DFT results

At the r²SCAN level, an O vacancy near the interface of Al2O3 on As-terminated In0.5Ga0.5As(001) (1.8 Å into the amorphous Al2O3 from interface 1, the upper As-terminated (001) face of In0.5Ga0.5As against Al2O3) (remark: one site in one model; shallow levels aren't counted) shows a stable charge state q for E_F anywhere in the In0.5Ga0.5As band gap of 0.00 e.